Task: estimate the RPA@PBEsol result for B2 CoFe in Pm-3m, cubic (remark: doubtful: it includes the strain energy of another functional's geometry).
Answer: formation energy per atom -0.11 eV/atom